Simulation summary

At the mBEEF level, Mg4La6BC [C2/m] (remark: doubtful: it includes the strain energy of another functional's geometry) shows an excess enthalpy over a mechanical mixture of Cmmm Mg2La3C and Cmmm Mg2La3B of -0.621 meV atom⁻¹.